According to DFT-r2SCAN, RuTa2 (space group P-3m1) has a density of states within about 0.4 eV of the Fermi level of 0.427 states/eV per atom.
At the DFT-PBEsol level, Ba4Sn3GeO12 (space group P1) shows an energy of formation of -2.23 eV/atom.
According to DFT-HSE06, the (100) surface plane of ZnCdMg2Se4 (space group I-42m) (5.9 Å thick film) has a mean distance to the nearest neighbour of 2.387 Å, a distance between the film's outermost nuclei of 6.968 Å and a shortest distance between two atoms of 2.275 Å.
At the mBEEF level, a neutral germanium-on-silver antisite defect in Ag2CaGe2 (space group I4/mmm) (25-atom cell, chemical potentials of the pure elements) (remark: doubtful: it includes the strain energy of another functional's geometry) shows a defect formation energy of 0.46 eV.